Calculated properties

- amorphous InGaZnO4 of low density (5.24 g/cm³), O atom (bonded to 3 In and 1 Zn; 2.65 Å from the defect) at interstitial H (charge -1; as H on metal; nearest metals Zn at 1.7 Å, Zn at 1.8 Å, In at 3.1 Å, In at 3.4 Å and Zn at 3.7 Å): LAK on r2SCAN geometries (remark: such values missed their lab check; a learned potential made the glass; the structure isn't a minimum in HSE06; usually not the lowest form at this charge; includes a lasting rearrangement of the glass) ¹⁷O C_Q -2.14 MHz